{"formula": "Al3Cu2Sr4(110)", "sg": "C2/m, No. 12", "case": "11.7 Å film", "xc": "HSEsol", "vacuum work function [eV]": 2.4}
{"formula": "Sn2VBaF8(010)", "sg": "P-1, No. 2", "case": "11.0 Å film", "xc": "SevenNet-l3i5 (machine-learned potential)", "surface formation energy [J/m²]": 0.1}